Computed values

Task: estimate the r²SCAN+D3(BJ) result for monoclinic HfTiZr₂S₆Se₂ (Cm, No. 8) (remark: doubtful: the cell and its end members may not have kept one structure).
Answer: mixing energy relative to HfZrS₃Se and TiZrS₃Se in the Pm structure 4.422 meV atom⁻¹